Crystal  Functional  Remark  Energy per atom referenced to the R-3m structure [meV per atom]
monoclinic sodium azide  rSCAN  doubtful: it includes the strain energy of another functional's geometry  -1.84